WMoS4 (space group R3m), uniaxially strained by +1.5% along [1-100]
functional: PBE+D3(BJ)
energy relative to the unstrained structure: 2.577 meV per atom
longitudinal stress in uniaxial tension (+) or compression (−): 3.275 GPa

BiSb5Te9 (space group Cm), (001) biaxial strain, ε = +2.4%
functional: SevenNet-l3i5+D3(BJ) (machine-learned potential)
energy relative to the unstrained structure: 5.230 meV per atom
direction-averaged in-plane stress σip (positive for tension): 1.070 GPa

SiGeO4 (space group I41md), uniaxially strained by -1% along [001]
functional: PBEsol
energy relative to the unstrained structure: 1.424 meV per atom
longitudinal stress in uniaxial tension (+) or compression (−): -5.246 GPa

HfCrN (space group Cmmm), +2.25% shear strain between [100] and [001]
functional: PET-OMat-S (machine-learned potential)
energy relative to the unstrained structure: 1.752 meV per atom
τ_shear: 2.014 GPa

CuAg7O4 (space group R-3m), +2% biaxial strain in (10-10), no Poisson relaxation
functional: BLYP+D3(BJ)
energy relative to the unstrained structure: 6.160 meV per atom
direction-averaged in-plane stress σip (positive for tension): 2.729 GPa

In3P2As (space group P3m1), (0001) biaxial strain, ε = -1.5%
functional: LDA
energy relative to the unstrained structure: 5.130 meV per atom
direction-averaged in-plane stress σip (positive for tension): -2.176 GPa

TeSe (space group P4/mmm), -2.25% uniaxial strain along [110], other dimensions held
functional: PBEsol+SOC
remark: doubtful
energy relative to the unstrained structure: 5.401 meV per atom

ZrSi2-type hafnium digermanide, (001) biaxial strain, ε = -0.5%
functional: PET-OMAD-S (machine-learned potential)
energy relative to the unstrained structure: 0.480 meV per atom
direction-averaged in-plane stress σip (positive for tension): -0.861 GPa